crystal; space group; case; method; remark; result
clean Si(100)-p(2×2) with buckled dimers; -; "surface Si atom (bonded to 3 Si, and to I of the adsorbate; 0.4 Å below the adsorbate-free surface's top heavy atom; one of 2 alike) beside reacted SiH2I2 (split into H2ISi (on Si) and I (on Si)), coverage 0.85 × 10¹⁴ cm⁻²"; PBEsol ΔSCF on r2SCAN+rVV10 geometries; "its lab check passed, but had no case like this; other products may be lower"; "silicon 2p3/2 ionisation energy referred to the adsorbate-free surface's vacuum level after calibration against a single measured line 104.98 eV; Si 2p3/2 binding energy shift relative to the substrate peak 0.64 eV"
C substituting for Si at the (101) twin boundary in C54 TiSi2; -; substituting for Si 2.1 Å from the boundary plane, one solute atom per 0.80 nm², with a the shortest axis and c the longest; r2SCAN; not checked against measurements; E_seg relative to a substitutional site in bulk TiSi₂ (negative if bound) 0.08 eV
O-vacancy defect near the interface of an amorphous SiO₂ film on amorphous InGaZnO₄ (model #2); -; 1.8 Å into the amorphous SiO2 from interface 1, total charge 0, reaction: Si-Si + a free H atom → Si• + H-Si, or a bridge of H; r2SCAN; "one path at one site in one model; may include a change elsewhere in the stack; only H's modes are counted; not checked against measurements"; "zero-point energy correction to the forward activation energy, with hydrogen -0.004 eV; ZPE correction to the forward barrier (D) -0.003 eV; zero-point energy correction to the reverse barrier for hydrogen -0.185 eV; ΔE_ZPE,rev (D) -0.131 eV; zero-point energy contribution to ΔE of reaction, with hydrogen 0.181 eV; ZPE correction to the reaction energy (D) 0.128 eV"
interface between two Si-terminated fluorite CoSi₂(111) slabs with 3.3 interfacial N atoms per nm²; -; bottom-to-top order, close-packed directions parallel, both leads aligned; LAK + Landauer transport; "the same calculation in r2SCAN missed its lab check on sharp joins of pure metals; an idealized interface; may not be converged; a lower structure may exist"; "area-specific resistance 1.45 fΩ m²; 1 − T̄ (T̄ = mean electron transmission probability) 54.3 %; Landauer conductance per unit cross-sectional area 0.3750 ×10¹⁵ S/m²"
amorphous In-Ga-Zn oxide (In:Ga:Zn = 5:1:3); -; "15 O atoms (those within 4 Å of the defect) at an O vacancy holding one H (charge +1; as H on metal; the missing O was bonded to 3 In and 1 Zn; nearest metals In at 2.0 Å, In at 2.2 Å, Zn at 2.2 Å, In at 2.7 Å and In at 3.5 Å)"; r2SCAN; "not checked against measurements; a learned potential made the glass; without the cell's charged background, about 0.2 eV higher per unit of positive charge"; mean O 1s binding energy shift in the initial-state approximation, relative to the same atoms without the defect 0.09 eV
gas-phase dissociative ionization e⁻ + SnMe(NMe2)3 → SnMe(NMe2)2⁺ + NMe2 + 2 e⁻; -; -; B2GP-PLYP-D3(BJ)//ωB97X-D3(BJ); not checked against measurements; minimum energy thermochemically required for the reaction at 0 K 8.53 eV
gas-phase dissociative electron attachment e⁻ + SnH2(NCMe) → SnH(NCMe)⁻ (as loosely held pieces) + H; -; NCMe: acetonitrile; PBE0-D3(BJ)//ωB97X-D3(BJ); not checked against measurements; minimum energy thermochemically required for the reaction at 0 K 1.46 eV
Li2IrIn; F-43m; -; LAK; not checked against measurements; ρ₀λ figure of merit in the constant-mean-free-path approximation 11.5 ×10⁻¹⁶ Ω m²
the reaction MoO2Cl2* → MoO2Cl* + Cl* on Mo(110) precovered with 7.1 CH3 per nm²; -; 1.12 nm² cell; harmonic transition-state theory on rev-vdW-DF2; "this method missed its lab check on clean surfaces' barriers; the layer rearranges into a higher form than its reference, and a lower one may exist; may be too fast, as any rise to the separated fragments isn't counted"; "log10(k1/s⁻¹), forward step, T = 200 °C 10.1; log10(k1/s⁻¹), forward step, T = 300 °C 10.5; log10(k1/s⁻¹), forward step, T = 400 °C 10.9; log10 γ (reaction probability per gas-phase collision with the surface, no blocking by the layer, 300 °C) 0.0"
amorphous InGaZnO4; -; "Zn atom (bonded to 4 O; to 5 O without the defect; 2.59 Å from the defect) at an O vacancy holding one H (charge +1; as H on metal; the missing O was bonded to 1 In and 3 Zn; nearest metals Zn at 1.8 Å, Zn at 2.0 Å, In at 2.2 Å, Zn at 2.6 Å and Ga at 3.3 Å)"; HSE06 on r2SCAN geometries; "such values missed their lab check; a learned potential made the glass; the sign means little, as η is near 1"; ⁶⁷Zn C_Q -24.9 MHz
bare W(110); -; ordered monolayer of the phosphonic acid C12H27O3P (R-PO(OH)2 → RPO3H* + ½ H2, R = dodecyl), 3.54 molecules per nm², 1 per cell; r2SCAN+rVV10 on rev-vdW-DF2 geometries; "this kind of calculation missed its lab check; such changes were mostly too negative"; work function change upon coating -2.28 eV
interstitial hydrogen in amorphous indium gallium zinc oxide (In:Ga:Zn = 2:1:1); -; number of atoms: 171, sample index: 6; HSE06 + transition-state theory with r2SCAN prefactors; "a learned potential made the glass; the activation energy is too high, to judge by measurements"; "log10(D [cm²/s]) (q = +1, T = 100 °C) -17.5; log10(D [cm²/s]) (q = +1, T = 200 °C) -14.1; log10(D [cm²/s]) (q = +1, T = 300 °C) -11.9; log10(D [cm²/s]) (q = +1, T = 400 °C) -10.4"
gaseous Pd(allyl)F; -; name: (allyl)fluoropalladium; CCSD(T)//ωB97X-D3(BJ); not checked against measurements; "VIE 9.39 eV; adiabatic ionization potential 9.07 eV; vertical electron affinity EA_v 0.71 eV; adiabatic electron affinity (EA_a) 1.17 eV; VDE (anion) 1.50 eV"
gas-phase reaction Se(NiPr2)2 → SeH(NiPr2) + iPrN=CMe2; -; -; PBE0-D3(BJ); not checked against measurements; "molar enthalpy of reaction, Δ_rH_m, at 298 K 26.7 kJ/mol; reaction entropy change at 298 K, 1 bar 210 J/(mol K)"
MnP-type NiSi; Pnma; Au on Ni's site; PBEsol; not checked against measurements; "minimum principal component of the elastic dipole tensor (positive = expansive) 9.4 eV; median of the three elastic dipole tensor eigenvalues (positive when the crystal tends to expand) 11.7 eV; largest eigenvalue of the defect force-dipole tensor (positive when the defect expands the lattice) 11.9 eV"
O at an interstitial site in amorphous In-Zn oxide (In:Zn = 1:3 at. ratio); -; at a site where it rests at charge 0 as a peroxide ion, with O bonded to Zn at 2.07 Å, In at 2.28 Å, In at 2.41 Å, and O bonded to Zn at 2.05 Å, Zn at 2.10 Å, In at 2.22 Å, Fermi level at the conduction band minimum, against ½O2; DD-PBE0; "a learned potential made the glass; not checked against measurements, and a related check on crystals missed; one site in one model"; defect formation energy, q = -2 -1.19 eV